DFT results

Formula	Space group	System	Functional	Remark	Result
BaCaCd	P21/m	-	DFT (PBEsol)	-	volume 40 Å³/atom
In8Bi3P5	C2	-	BLYP	doubtful: it includes the strain energy of another functional's geometry	energy of formation 0.0 eV/atom
tetragonal YTaCo₄B₄	P4/mmm	neutral vacant Ta site, supercell size: 40 atoms	HSE06 hybrid DFT	-	density of states within about 0.4 eV of the Fermi level 0.303 states/eV per atom
FrTlCl3	R-3	-	DFT (PBEsol)	-	computed widest gap near the Fermi level 1.123 eV; computed gap between filled and empty levels 0.890 eV
CuAl8	I4/mmm	-	PET-OMAD-S (machine-learned potential)	-	shear modulus (Hill average) 35.77 GPa; Young's modulus (Hill average) 93.54 GPa; elastic constant C11 130.6 GPa; elastic constant C12 53.25 GPa; elastic constant C13 58.85 GPa; elastic constant C33 125.8 GPa
tetragonal CrIr₂Rh	I-4m2	-	r2SCAN meta-GGA	-	density of states within about 0.2 eV of the Fermi level 0.886 states/eV per atom; mean Fermi velocity 4.489 10⁵ m/s; spin polarisation near the Fermi level 20.61 %; largest spin moment on one atom 2.312 μB
VCo2Ga3	P4/mmm	(110) surface, 7.9 Å film	DFT (PBEsol)	-	surface energy 1.8 J/m2
monoclinic AgAs₂	P2₁/c	(001) facet, film thickness 7.7 Å	rev-vdW-DF2	-	computed band gap 0.0 eV
trigonal ordered Sc₀.₅Al₀.₅N	P3m1	(11-20) facet, film thickness 8.3 Å	r2SCAN meta-GGA	-	surface energy 1.6 J/m2
Sc₂FePt	-	(110) thin film, around 11 angstroms thick, outermost iron swapped out for copper	DFT (PBEsol)	doubtful	density of states within about 0.2 eV of the Fermi level 0.442 states/eV per atom
perovskite NaFeF₃	-	(100) facet, film thickness 5.7 Å	r2SCAN meta-GGA	-	surface energy 0.5 J/m2
hexagonal Cu₂Si	P-62m	(10-10) facet, film thickness 4.0 Å	HISS	doubtful	density of states within about 0.2 eV of the Fermi level 0.304 states/eV per atom
monoclinic InAu₂SnBi	C2/m	(010) facet, film thickness 4.4 Å	r2SCAN meta-GGA	-	surface energy 0.5 J/m2
orthorhombic LaO₃	Cmcm	-	DFT-LDA	-	density of states within about 0.2 eV of the Fermi level 0.182 states/eV per atom
K2PdZn2Cl8	C2/m	-	B1WC	-	computed band gap 3.2 eV
rhombohedral BiAs₃	R-3m	(0001) facet, film thickness 11.0 Å	HSE06 hybrid DFT	-	density of states within about 0.2 eV of the Fermi level 0.105 states/eV per atom
monoclinic ordered BaCu₂Te₀.₂₅Se₁.₇₅	Pm	-	r2SCAN meta-GGA	-	hole mass (harmonic mean over directions) 0.430 m_e
tetragonal ordered W₀.₅Mo₀.₅Pd₂	P4/mmm	-	EAM (force field)	-	shear modulus (Hill average) 29.94 GPa; Young's modulus (Hill average) 84.01 GPa; elastic constant C11 214.4 GPa; elastic constant C12 90.63 GPa; elastic constant C13 131.1 GPa; elastic constant C33 166.2 GPa
monoclinic ordered GaAs₀.₅Sb₀.₅	P2₁	-	PET-OMAD-S (machine-learned potential)	-	energy of formation 0.0 eV/atom
Ir4CuGa3	Fmmm	-	r²SCAN-L	-	density of states within about 0.4 eV of the Fermi level 0.361 states/eV per atom
monoclinic V₃SnO₈	P2	neutral vacant O site (site 3 of 4), 24-atom cell, chemical potentials of the pure elements	HSE06 hybrid DFT	doubtful: it includes the strain energy of another functional's geometry	defect formation energy 3.3 eV
cubic Hf₃Si	Pm-3m	-	GAM	doubtful: it includes the strain energy of another functional's geometry	energy of formation -0.3 eV/atom
cubic RuFeIrSi	F-43m	(110) facet, film thickness 6.2 Å	DFT (PBEsol)	-	net moment 0.9 μB/atom
monoclinic Ba₂VS₄	P2₁/m	In-for-vanadium substitution, sublattice concentration 1/4	r2SCAN meta-GGA	-	density of states within about 0.4 eV of the Fermi level 0.273 states/eV per atom; spin polarisation near the Fermi level 59.09 %; net spin moment of the cell 2 μB; largest spin moment on one atom 0.867 μB
tetragonal NiCu₂Al	I-4m2	-	r²SCAN+rVV10	-	density of states within about 0.2 eV of the Fermi level 0.414 states/eV per atom; mean Fermi velocity 6.771 10⁵ m/s
rhombohedral Ca₄MgTe₅	R-3m	(11-20) facet, film thickness 4.4 Å	DFT-LDA	doubtful: it includes the strain energy of another functional's geometry	surface energy 0.6 J/m2
monoclinic Nb₂TiVS₅O₃	Cm	-	DFT (PBEsol)	-	density of states within about 0.4 eV of the Fermi level 0.428 states/eV per atom; spin polarisation near the Fermi level 53.05 %; shear modulus (Hill average) 43.77 GPa; Young's modulus (Hill average) 114.8 GPa; highest zone-centre vibration of the computed cell 693.9 cm⁻¹; largest spin moment on one atom 1.169 μB
rhombohedral Pb₂CdSnSe₄	R3m	(11-20) facet, film thickness 6.3 Å	SG4	-	electron affinity 4.2 eV
Na4HF3	Pm-3m	Li substituting for Na (next to 4 F and 2 H), 1 in 16	HISS	-	computed widest gap near the Fermi level 7.476 eV; computed gap between filled and empty levels 7.476 eV
tetragonal TiTaCu	P4/nmm	(100) facet, film thickness 9.5 Å	EAM (force field)	-	surface energy 1.9 J/m2
cubic TiNiZnIn	F-43m	(110) facet, film thickness 8.7 Å	r2SCAN meta-GGA	-	mean distance to the nearest neighbour 2.564 Å; distance between the film's outermost nuclei 7.521 Å; shortest distance between two atoms 2.450 Å
monoclinic LaSb₂	P2₁/c	(010) facet, film thickness 7.3 Å	DFT (PBEsol)	-	work function 3.6 eV